Cu2 In2 S1 Te3 in C2; HSEsol; computed smallest direct gap: 0.917 eV
Al3 Hf1 Pd4 in R-3m, under biaxial strain of -2% in the (0001) plane; WC; density of states within about 0.2 eV of the Fermi level: 0.515 states/eV per atom
Al5N2PAs2 in R3m; DFT-PBEsol; volume: 16.9 Å³ per atom
MgCu2SiTe4 in Amm2, on the lattice of MgCu2GeTe4; DFT-PBEsol; density of states within about 0.2 eV of the Fermi level: 0.304 states/eV per atom
Fe2 Ge1 Zr1 in Fm-3m; DFT (r2SCAN) (remark: doubtful); electron effective mass: 1.10 electron masses
Ge1 P2 Sn1 in I-42d; DFT-PBEsol; density of states within about 0.2 eV of the Fermi level: 0.279 states/eV per atom
Ca1 Mg1 Se4 Zn2 in Pm; hybrid DFT (HSE06); density: 4.000 g/cm³; mean distance to the nearest neighbour: 2.520 Å
In3 Rh1 in Pnma; optB88-vdW (remark: doubtful: it includes the strain energy of another functional's geometry); energy relative to the P42/mnm structure: 19.05 meV/atom
Al1 Au10 Ga1 Sr2 in P-4m2; DFT-PBEsol; volume: 19.2 Å³ per atom
C1 Hg1 N2 in P21/c, -1.5% biaxial strain parallel to (001), zero out-of-plane strain; r2SCAN+rVV10; onset of strong absorption (10 per μm): 3.166 eV; reflectance at 589 nm: 17.30 %; refractive index at 589 nm: 2.424; extinction coefficient at 589 nm: 0.000; refractive index at 193 nm: 2.036; extinction coefficient at 193 nm: 1.237
Bi6S2Te7 in C2/m; HSE06+D3(BJ); computed band gap: 0.79 eV
Ga2 Ge1 N4 Zn1 in I-42m; hybrid DFT (HSE06); volume: 11.4 Å³ per atom
Cr1 Ir1 in P4/mmm; DFT (r2SCAN) (remark: doubtful: a missing or small moment may come from starting with too little spin, or none); density of states within about 0.2 eV of the Fermi level: 0.831 states/eV per atom; mean Fermi velocity: 4.521 10⁵ m/s; shear modulus (Hill average): 191.4 GPa; Young's modulus (Hill average): 482.7 GPa; elastic constant C11: 704.7 GPa; elastic constant C12: 79.76 GPa
Co1 Fe4 Ga5 in P4/mmm; DFT-PBEsol; lattice constant a: 2.867 Å; lattice constant c: 14.33 Å; density: 8.893 g/cm³; mean distance to the nearest neighbour: 2.481 Å
U2Co3Si in P63/mmc, +2.4% biaxial strain in the (0001) plane; DFT (r2SCAN); density of states within about 0.4 eV of the Fermi level: 0.985 states/eV per atom; spin polarisation near the Fermi level: 23.03 %; largest spin moment on one atom: 1.103 μB
Au7Ni3 in C2/m; EAM (force field); shear modulus (Hill average): 37.07 GPa; Young's modulus (Hill average): 103.2 GPa; Poisson's ratio (Hill average): 0.392; longitudinal speed of sound in a polycrystal: 3.523 km/s; transverse speed of sound in a polycrystal: 1.483 km/s; elastic Debye temperature: 201.0 K
S1 Se1 Sn1 Zn1 in P63mc, +1% biaxial strain parallel to (0001), zero out-of-plane strain; MS-PBEl; electron effective mass: 0.45 electron masses
Nb1 Se4 Y1 in C2/c, under biaxial strain of +0.75% in the (100) plane; hybrid DFT (HSE06); computed band gap: 0.45 eV
HfZrCo2Pt2Zn2 in P-4m2; HISS; density of states within about 0.2 eV of the Fermi level: 0.236 states/eV per atom; spin polarisation near the Fermi level: 89.27 %; largest spin moment on one atom: 1.700 μB
r-TiAl2, under biaxial strain of -2.4% in the (100) plane; DFT (r2SCAN); density of states within about 0.4 eV of the Fermi level: 0.402 states/eV per atom; energy relative to the unstrained cell: 14.97 meV/atom; mean in-plane stress, positive in tension: -6.437 GPa
Ba2BiTaO6 in C2/m, +2% uniaxial strain along [100], other dimensions held; DFT-PBEsol; energy relative to the unstrained cell: 3.789 meV/atom; uniaxial stress, positive in tension: 4.183 GPa
Pt3 V2 in Cmcm; DFT-PBEsol; bulk modulus: 264 GPa
CsRbH2 in P4/mmm; DFT-PBEsol; lattice constant a: 3.631 Å; lattice constant c: 7.274 Å; density: 3.816 g/cm³; mean distance to the nearest neighbour: 3.128 Å; shortest distance from Cs to its first shell of neighbours: 3.185 Å; longest distance from Cs to its first shell of neighbours: 3.185 Å
ScPtCuGa in F-43m; hybrid DFT (HSE06); computed band gap: 0.00 eV